Simulation summary

The band of the C-H stretch of CH3 bonded to N (the 2nd highest in wavenumber of 3 such; 2 modes per cell) at the reacting site after the step Hf(NMe2)4 → Hf(NMe2)3* + NMe2* on bare Ge(100), with buckled dimers (p(2×2)) (1.3 nm² cell) was studied in rev-vdW-DF2 (remark: the product may have lower forms), where its average length of the bonds undergoing the stretching vibration equals 1.114 Å.

The band of the antisymmetric Hf-O stretch of O bonded to four Hf (one mode per cell) at the reacting site before the step (O)2HfCl2* + H2O → (O)2HfCl(OH)* + HCl (earlier: HfCl4 binds at O-H and loses Cl as HCl, then the grafted group loses Cl as HCl to another O-H) on hydroxylated monoclinic HfO2(-111), with 2.3 terminal OH and 2.3 bridging OH per nm² (1.3 nm² cell) was studied in PBEsol, where its average length of the bonds undergoing the stretching vibration equals 2.103 Å.

The band of the symmetric C-H stretch of CH3 bonded to Al (the higher in wavenumber of 2 such; one mode per cell) at the reacting site before the step AlMe2* → AlMe* + Me* (earlier: AlMe3 monomer dissociates at its bond to Me) on uncovered amorphous InGaZnO4 (1.2 nm² per periodic cell) was studied in r2SCAN+rVV10 (remark: one small patch, and a learned potential made the glass), where its average length of the bonds undergoing the stretching vibration equals 1.097 Å and its longitudinal interatomic force constant (Cartesian IFC) of the bond equals 29.4 eV/Å².

Within r2SCAN+rVV10, the band of the antisymmetric N-C stretch of CH3 bonded to N (3 modes per cell) at the reacting site after the step La-O-H* + Hf(NMe2)4 → La-O-Hf(NMe2)3* + HNMe2 (earlier: LaCp3 binds at O-H and loses Cp as CpH, then H2O replaces the grafted group's Cp with OH, releasing CpH (twice)) on α-cristobalite SiO2(101) surface with 4.9 single silanol groups per nm² (1.6 nm² per periodic cell) (remark: other bonds also changed, which the equation doesn't show; the product may have lower forms) is found to have an average length of the bonds undergoing the stretching vibration of 1.451 Å and a longitudinal interatomic force constant (Cartesian IFC) of the bond of 20.3 eV/Å².

Within r2SCAN+rVV10, the band of the antisymmetric C-H stretch of CH3 bonded to Ir (2 modes per cell) at the reacting site before the step Me* + H* → CH4 (earlier: CH4 dissociates at a bond to H) on bare Ir(111) (1.0 nm² cell) is found to have an average length of the bonds undergoing the stretching vibration of 1.091 Å and a longitudinal interatomic force constant (Cartesian IFC) of the bond of 30.5 eV/Å².

The band of the N-H stretch of hydrogen-bonded NH bonded to two Si (the lower in wavenumber of 2 such; one mode per cell) at the reacting site after the step N-H* + SiCl4 → N-SiCl3* + HCl on β-Si3N4(0001) with NH2 and NH coverages of 6.0 and 6.0 nm⁻² (1.5 nm² per periodic cell) was studied in rev-vdW-DF2 (remark: the product may have lower forms), where its average length of the bonds undergoing the stretching vibration equals 1.055 Å.

The band of the C-H stretch of CH3 bonded to Mo and Si (the 2nd highest in wavenumber of 3 such; one mode per cell) at the reacting site before the step F* + SiMe3* → SiMe3F (earlier: SiMe3F dissociates at its bond to F) on bare (110)-oriented Mo (1.1 nm² per periodic cell) was studied in PBEsol, where its average length of the bonds undergoing the stretching vibration equals 1.144 Å.

Within PBEsol, the band of the C-H stretch of CH bonded to two C (5 modes per cell) at the reacting site after the step O-H* + SiPh(OMe)3 → O-SiPh(OMe)2* + MeOH on hydroxylated α-Al2O3(0001) (15.3 bridging OH/nm²) (1.4 nm² per periodic cell) (remark: the product may have lower forms) is found to have an average length of the bonds undergoing the stretching vibration of 1.096 Å.

Within r2SCAN+rVV10, the band of the Si-Cl stretch of Cl bonded to Si (2 modes per cell) at the reacting site after the step SiH2Cl2(g) → SiH2Cl* + Cl* (at the two atoms of one dimer (bare Si and bare Si)) on (2×1) Si(001) with H termination everywhere else (2.4 nm² per periodic cell) (remark: the product may have lower forms) is found to have an average length of the bonds undergoing the stretching vibration of 2.072 Å and a longitudinal interatomic force constant (Cartesian IFC) of the bond of 13.9 eV/Å².

Within r2SCAN+rVV10, the band of the symmetric C-H stretch of CH3 bonded to C (one mode per cell) at the reacting site after the step Pt(MeCp)Me3 → Pt(MeCp)Me2* + Me* on Ru(0001) with 0.25 ML of O in hcp hollows, (2×2) (1.0 nm² per periodic cell) (remark: the product may have lower forms) is found to have an average length of the bonds undergoing the stretching vibration of 1.094 Å and a longitudinal interatomic force constant (Cartesian IFC) of the bond of 29.6 eV/Å².

The band of the antisymmetric C-H stretch of CH3 bonded to N (4 modes per cell) at the reacting site after the step SiMe3(NMe2) → SiMe3* + NMe2* on bare (10-10) surface of GaN (1.0 nm² per periodic cell) was studied in r2SCAN+rVV10 (remark: the product may have lower forms), where its average length of the bonds undergoing the stretching vibration equals 1.101 Å and its longitudinal interatomic force constant (Cartesian IFC) of the bond equals 27.1 eV/Å².